tetragonal CoRuPd<sub>4</sub>Al<sub>6</sub> (I4/mmm) by HSE (remark: doubtful: the cell and its end members may not have kept one structure) => mixing enthalpy with respect to P4/mmm CoPd<sub>2</sub>Al<sub>3</sub> and P4/mmm RuPd<sub>2</sub>Al<sub>3</sub> 34.35 meV/atom